DFT results

1. 3C-SiC in F-43m, cubic, Re_C center, Δμi = 0 for all elements, relative to the elemental phases: r²SCAN with HSE06 band edges (remark: not converged with the cell's size; not checked against measurements) E_form (EF at midgap) 7.41 eV, defect charge state q (EF at midgap) 1 e
2. bixbyite In2O3 in Ia-3, vacancy of In next to a vacancy of O, charge 0, spin 1/2, on the In site with 6 O at a mean 2.19 Å, about C1 symmetry, nucleus: In with 6 O at 2.05 to 2.28 Å, 2.28 Å from the atom with the most spin: r²SCAN on HSE06 geometries (remark: this charge is never the stable one; the isotropic part lacks core polarization) Fermi contact hyperfine parameter a of ¹¹⁵In -58.9 MHz, anisotropic ¹¹⁵In hyperfine interaction constant b (A∥ = a + 2b) -2.24 MHz
3. baddeleyite (ZrO2), H_i–V_O pair, charge -2, spin 1/2, on the O site with 4 Zr at a mean 2.21 Å, about C1 symmetry, nucleus: O with 4 Zr at 2.13 to 2.29 Å, 2.29 Å from the atom with the most spin: hybrid DFT (HSE06) smallest-magnitude principal value of the ¹⁷O hyperfine tensor -0.24 MHz, intermediate-magnitude principal value of the ¹⁷O hyperfine tensor -1.04 MHz, ¹⁷O HFC principal value Aii (greatest in magnitude) -9.72 MHz, core contribution to the ¹⁷O Fermi contact term 1.35 MHz
4. reaction HF + Zn(OH)(OIn(OH)2(H2O))(H2O)2 → In(OH)3(H2O) + ZnF(OH)(H2O)2 in water, 1 M undissociated species in pure water, implicit solvent only: LC-ωPBE-D3(BJ)/SMD//B3LYP-D4 (remark: checked against only a few measurements; the continuum hydrates HF too weakly) Gibbs free energy of reaction at 25 °C 6.2 kJ/mol
5. wurtzite ZnO in P6_3mc, hexagonal, Se_O center, charge 0, atom: O with 4 Zn at 1.98 to 1.99 Å, 5.2 Å from the defect: PBEsol ΔSCF on r²SCAN geometries (remark: such values missed their lab check) O 1s binding energy shift with respect to the pristine bulk 0.02 eV
6. α-Al2O3, S_O center, spin magnetic moments of 1 and 0 μB in charge states +3 and +2, respectively, metastable in charge state +3: DD-r²SCAN (remark: one charge is never the lowest (negative U); such values missed their lab check) vertical transition energy for radiative electron capture, initial charge state +3 6.62 eV, E_abs for hole photoemission to the valence band from q = +3 (vertical) 3.53 eV
7. clean Ru(0001), reaction [C2H5O]* + Hf(NEtMe)4 → NEtMe* + [C2H5O]Hf(NEtMe)3 (Hf(NEtMe)4 = tetrakis(ethylmethylamido)hafnium) at a full inhibitor layer of ethanol (bound by EtOH → C2H5O* + ½ H2; 5.7 per nm²), less one molecule per cell,, surface cell area 1.57 nm²: rev-vdW-DF2//r²SCAN+rVV10 (remark: not checked against measurements; the separated products may be too high) reaction energy including product desorption, relative to the separated reactants 0.68 eV
8. Si at the CSL interface of Ir(111) with two graphene layers, a single solute atom per 0.83 nm², 13:16 in-plane cell ratio, misoriented by 13.9°, graphene strained -0.5%/-0.5%: RPBE+D4 (remark: not checked against measurements; an idealized interface, with no sites tried inside the graphene) min E_seg vs. substitutional solute in bulk Ir (E_seg < 0: segregation favored) -0.84 eV
9. F-43m SiGe host with phosphorus incorporated at 0.926% of the silicon lattice positions (2.2×10²⁰ cm⁻³), ordered alloy, periodically repeated neutral dopants, lattice constants fixed at the undoped r2SCAN values: DFT (r2SCAN) (remark: not checked against measurements) direction-averaged linear strain of the lattice at zero stress -0.025 %, relative change in lattice parameter per unit dopant concentration -1.15 Å3, calculated band gap change due to dopant-induced lattice strain alone -0.001 eV
10. Zn2SiO4 in the amorphous state, reaction Si-O + HF → Si-F + H-O of one molecule with one Si-O bond, one representative site: d(Si–O) = 1.63 Å, attacked Si neighbors 4 O, leaving O neighbors 1 Si + 2 Zn, ∠Si–O–X = 122°, 129° from this bond: r²SCAN on r²SCAN+rVV10 geometries (remark: the same calculation in r2SCAN+rVV10 missed its lab check on reaction energies; a learned potential made the glass; other bonds change too; the search is unsure in glasses with a metal) ΔE_rxn (vs. free molecule + empty glass, negative = favourable) -0.32 eV
11. Al_In-H complex near the a-HfO2/a-In2O3 interface, 6.7 Å from interface 1 on the amorphous In2O3 side: hybrid DFT (HSE06) (remark: one site in one model; not checked against measurements) detachment energy of hydrogen as a free atom when the Fermi level lies at the valence band edge of amorphous In2O3 5.52 eV, detachment energy of hydrogen as a free atom when the Fermi level lies at midgap of amorphous In2O3 4.50 eV, dissociation energy for release of a free H atom, EF = E_CBM of a-In2O3 3.48 eV
12. F-terminated β-Ga2O3(010) (11.6 F/nm²), ligand transfer F* + SiHCl(CH3)2 → Cl* + SiHF(CH3)2, which hands Cl to a top Ga atom (originally bonded to 3 F and 2 O), 1.37 nm² supercell: r²SCAN+rVV10 (remark: not checked against measurements; the surface is metastable, as it has a lower form) energy of adsorption before the reaction step (negative if bound) -1.08 eV, reaction energy to the adsorbed products, referenced to the separated reactants, excluding desorption -0.63 eV
13. the gas-phase dissociative ionization e⁻ + SiMe3(nBu) → SiMe3⁺ + nBu + 2 e⁻: ωB97M-V//ωB97X-D3(BJ) (remark: not checked against measurements) thermochemical threshold Eth(0 K) 9.94 eV
14. interfacial Si dangling bond (C₃ back-bonds) at nitrided SiO2 on polar 4H-SiC, 0.7 Å into the 4H-SiC from interface 1, the Si face, (0001), of 4H-SiC against nitrided SiO2, total charge 0, reaction: Si-H → bare Si + H in a nearby bond: RPBE (remark: one path at one site in one model; the bonds that change differ from those named; the same calculation in HSE06 missed its lab check) ΔE‡ (forward) 4.22 eV, reverse barrier 0.41 eV, reaction energy ΔEr (EFS − EIS) 3.82 eV
15. amorphous Ga-Zn oxide (Ga:Zn = 1:2), O atom (bonded to 2 Ga and 2 Zn; 3.02 Å from the defect) at interstitial H (charge +1; as a hydroxyl; nearest metals Zn at 2.3 Å, Zn at 2.4 Å, Ga at 2.5 Å, Zn at 2.5 Å and Zn at 2.6 Å): HSE06 on r²SCAN geometries (remark: such values missed their lab check; a learned potential made the glass) nuclear quadrupole coupling constant C_Q of ¹⁷O -2.73 MHz
16. α-quartz SiO2(0001) with a geminal silanol density of 9.7 nm⁻², etch step (*O)2SiF2 + NH3(g) → (*O)SiF2(NH2) + *OH (NH3 breaking the Si-O back bond), cell area 1.44 nm²: RPBE//r²SCAN+rVV10 (remark: r2SCAN+rVV10 missed its lab check on barriers; a higher saddle may lie on the way) barrier height ΔE‡ above the adsorbed pre-reaction complex 2.03 eV, ΔETS vs. isolated reactants 1.56 eV, reverse barrier 0.42 eV